Crystal  Functional  Remark  Result
one Cr atom on free-standing monolayer 1H-MoS₂ with one S vacancy in the top face, under 4% biaxial tensile strain  rev-vdW-DF2 on r2SCAN+rVV10 geometries  not checked against measurements; the top is a crossing of two electronic states; assumes that the spin changes freely  out-of-plane diffusion barrier across the sheet from the top side, from the landing site 2.25 eV; crossing barrier from the lower face to the upper face, with the landed adatom as initial state 1.29 eV
lone vanadium atom on a free-standing one-layer 1H-WS₂ membrane with a small pore of two neighbouring missing S columns  RPBE on r2SCAN+rVV10 geometries  not checked against measurements; leaving the opening costs more  ΔE‡ for passage through the sheet, relative to the landing site 2.17 eV
one Sn atom on free-standing monolayer 1H-MoSe2 with O in place of one Se of the upper face  r2SCAN+rVV10  not checked against measurements; assumes that the spin changes freely  out-of-plane diffusion barrier across the sheet from the top side, from the landing site 4.37 eV; crossing barrier from the lower face to the upper face, with the landed adatom as initial state 3.99 eV
single Cd atom on Se-deficient freestanding monolayer 1H-WSe₂, two neighbouring Se atoms removed from the top surface  HSE06+rVV10 on r2SCAN+rVV10 geometries  not checked against measurements; assumes that the spin changes freely  out-of-plane diffusion barrier across the sheet from the top side, from the landing site 4.40 eV; crossing barrier from the lower face to the upper face, with the landed adatom as initial state 3.88 eV